DFT results

## ordered NiCl1.5Br0.5 (space group C2/m), sheet, thickness 1 layer
r²SCAN+rVV10 results
electron affinity (EA): 5.0 eV

## wurtzite AlAs (space group P63mc), (10-10) surface, 14.0 Å film
LDA results
electron affinity (EA): 4.1 eV
observed: AlAs (F-43m): electron affinity = 3.5 eV (300 K)

## ordered Ge0.5Si0.5O2 (space group P2_1/c), (0 0 1) face, slab thickness = 4.7 Å
PBEsol+D3(BJ) results
electron affinity (EA): 3.9 eV

## GeSe2 (germanium(IV) selenide) (space group I-42d), (1 1 0) face, slab thickness = 15.0 Å
HSE06 results
electron affinity (EA): 4.5 eV

## BiLiCl4 (space group C2/m), sheet, thickness 1 layer
HSE06@PBE results
electron affinity (EA): 4.3 eV

## rock-salt strontium monosulfide, (0 0 1) face, slab thickness = 9.0 Å
PBEsol results
electron affinity (EA): 2.1 eV

## SnS2 (stannic sulfide) (space group I-42d), (1 1 0) face, slab thickness = 13.6 Å
MS2 results
electron affinity (EA): 4.8 eV
observed: SnS2 (P-3m1): electron affinity = 4.16 eV (single crystal, 300 K, slight surface contamination, possible band bending, XPS and IPES)

## TiSSe (space group R3m), sheet, 3-layer slab
PW91 results
remark: doubtful: the smearing may have much effect on the result
electron affinity (EA): 5.9 eV